Q: What does r2SCAN+rVV10 give for 121Sb Mössbauer spectroscopy of Ag2SbSeS2 (Cmc21, #36)?
A: The isomer shift at Sb nuclei (InSb standard) is -2.43 mm/s, the antimony nuclear quadrupole coupling e²Qq is 1.89 mm/s, the electric field gradient V_zz at Sb is -4.32 ×10²¹ V/m² and the EFG asymmetry (Sb) is 0.43.

Q: What does r2SCAN give for La3Pt4Ga2 (C2/m)?
A: The optical absorption per unit volume of a small spherical particle in water between 400 and 700 nm is 17 μm²/μm³ and the optical absorption per unit volume of a small spherical particle in water between 700 and 1350 nm is 6.2 μm²/μm³.

Task: estimate the r2SCAN result for Al3AuZr3 (Cmcm, #63).
Answer: shear elastic modulus 62.0 GPa, Young's modulus 159 GPa, Poisson coefficient 0.28, D_calc 6.80 g/cc, bulk modulus under hydrostatic loading 121 GPa and universal anisotropy factor A_U 2.1

Q: What does r2SCAN+rVV10 give for Ra2SrN2 (P-3m1)?
A: The formation enthalpy is -0.54 eV per atom.

Q: What does r2SCAN+rVV10 give for NiZnTe (R3m, #160)?
A: The intraband plasma frequency is 3.76 eV, the RMS Fermi velocity is 4.33 ×10⁵ m/s, the ρ_0λ product is 15.8 ×10⁻¹⁶ Ω m², the smallest principal plasma frequency is 1.67 eV, the largest intraband plasma frequency is 4.45 eV and the product of bulk resistivity and mean free path (ρ_0λ) along the optimal axis is 11.4 ×10⁻¹⁶ Ω m².

Q: What does r2SCAN+rVV10 give for NaLi2AsSe4 (I-42m)?
A: The energy above the hull (EAH) is 9 meV per atom, the E_coh is 3.12 eV per atom and the D_calc is 3.74 g/cc.

Q: What does r2SCAN give for Ga2Au3 (Pnma, #62)?
A: The density of states at the Fermi level with spin-orbit coupling is 0.24 per eV per atom.

Q: What does r2SCAN+rVV10 give for CsBi5S8 (C2/m)?
A: The shear elastic modulus is 15.7 GPa, the Young's modulus is 41.0 GPa, the Poisson coefficient is 0.31, the D_calc is 5.94 g/cc, the bulk modulus under hydrostatic loading is 32.8 GPa and the universal anisotropy factor A_U is 1.5.

Task: estimate the r2SCAN result for C20H22CdN8O6 (P-1, #2).
Answer: E_g (r2SCAN, no SOC) 2.13 eV

Task: estimate the r2SCAN result for Pd3CrSr2As4 (P-4m2, #115).
Answer: bulk modulus B 87 GPa

Q: What does HSE06 give for NiCd2Tl3F9 (P-3m1, #164)?
A: The calculated energy band gap is 4.88 eV.

Q: What does r2SCAN give for RhLaSbO6 (P312, #149)?
A: The K/G is 2.70, the longitudinal sound velocity v_L is 5.94 km/s, the transverse sound velocity is 2.96 km/s, the mean sound speed is 3.32 km/s, the Debye temperature is 412 K and the amorphous limit of the lattice thermal conductivity is 1.1 W m-1 K-1.

Q: What does r2SCAN give for AlTa6Ge (Pm-3, #200)?
A: The bare conduction-electron plasma energy E_p is 4.29 eV, the ħω of the lowest plasmon is 20.06 eV, the solar absorptance α_s (opaque) is 41 %, the T_lum (film thickness 10 nm) is 16 % and the mean imaginary part of the interband dielectric function from 800 to 2500 nm is 36.

Task: estimate the r2SCAN result for Li2LaTcN4 (Pmn21).
Answer: formation enthalpy -0.85 eV per atom

Q: What does r2SCAN give for Ag4MgSc5 (P4/mmm, #123)?
A: The reflectivity (450 nm) is 40 %, the reflectivity (550 nm) is 41 %, the reflectivity (633 nm) is 49 % and the reflectivity (650 nm) is 51 %.

Task: estimate the r2SCAN result for ZnAuCa2 (Amm2, #38).
Answer: ε″ (interband, 0.5 eV) 78, ε″ (interband, 0.75 eV) 43, ε″ (interband, 1 eV) 25, ε″ (interband, 1.25 eV) 18, ε″ (interband, 1.5 eV) 15 and ε″ (interband, 2 eV) 6.5